First-principles data

Task: estimate the HSE06 result for cubic PbMg2O4 in Fd-3m, no. 227.
Answer: elastic constant C44 94.37 GPa, Poisson's ratio (Hill average) 0.318, longitudinal speed of sound in a polycrystal 5.905 km/s, transverse speed of sound in a polycrystal 3.052 km/s and elastic Debye temperature 446.3 K

Q: What does MACE-MPA-0 (machine-learned potential) give for tetragonal GaSr2Ba in P4/mmm, no. 123?
A: The elastic constant C44 is 10.64 GPa, the Poisson's ratio (Hill average) is 0.251, the longitudinal speed of sound in a polycrystal is 3.067 km/s, the transverse speed of sound in a polycrystal is 1.768 km/s and the elastic Debye temperature is 166.9 K.

Task: estimate the PET-OMat-S (machine-learned potential) result for tetragonal CoNbSi2 in P4/nmm, no. 129.
Answer: elastic constant C44 131.2 GPa, Poisson's ratio (Hill average) 0.236, longitudinal speed of sound in a polycrystal 7.093 km/s, transverse speed of sound in a polycrystal 4.171 km/s and elastic Debye temperature 572.8 K

Q: What does HSE06 give for SrTiSb in I4/mmm?
A: The elastic constant C44 is 32.43 GPa, the Poisson's ratio (Hill average) is 0.225, the longitudinal speed of sound in a polycrystal is 3.953 km/s, the transverse speed of sound in a polycrystal is 2.354 km/s and the elastic Debye temperature is 256.7 K.

Q: What does EAM (force field) give for AlMoPt6 in P4/mmm?
A: The elastic constant C44 is 72.22 GPa, the Poisson's ratio (Hill average) is 0.394, the longitudinal speed of sound in a polycrystal is 4.169 km/s, the transverse speed of sound in a polycrystal is 1.745 km/s and the elastic Debye temperature is 237.4 K.

Q: What does PBEsol give for cubic YHg in Pm-3m, no. 221?
A: The elastic constant C44 is 39.69 GPa, the Poisson's ratio (Hill average) is 0.330, the longitudinal speed of sound in a polycrystal is 3.391 km/s, the transverse speed of sound in a polycrystal is 1.708 km/s and the elastic Debye temperature is 195.9 K.

Q: What does PET-OMAD-S (machine-learned potential) give for tetragonal AlZn2SrGe in I4mm, no. 107?
A: The elastic constant C44 is 43.10 GPa, the Poisson's ratio (Hill average) is 0.229, the longitudinal speed of sound in a polycrystal is 4.534 km/s, the transverse speed of sound in a polycrystal is 2.689 km/s and the elastic Debye temperature is 327.4 K.

Q: What does PET-OMat-S (machine-learned potential) give for tetragonal LiAu4 in I4/mmm, no. 139?
A: The elastic constant C44 is 22.95 GPa, the Poisson's ratio (Hill average) is 0.410, the longitudinal speed of sound in a polycrystal is 2.672 km/s, the transverse speed of sound in a polycrystal is 1.045 km/s and the elastic Debye temperature is 137.4 K.